| Compound | Space group | Functional | Result |
|---|---|---|---|
| GdTbCl6 | C2 | r2SCAN+rVV10 | M_tot (excl. Tb 4f) 7 μB per formula unit; magnetization excluding the Tb 4f moments 0.33 T |
| GdTbO2Se | P3m1 | r2SCAN | M_tot (excl. Tb 4f) 0.00 μB per formula unit |
| GdTbZn2As2O2 | P4mm | r2SCAN | M_tot (excl. Tb 4f) 0.00 μB per formula unit |
| K3CeTb2S6 | C2/m | r2SCAN+rVV10 | M_tot (excl. Tb 4f) 1 μB per formula unit; magnetization excluding the Tb 4f moments 0.037 T |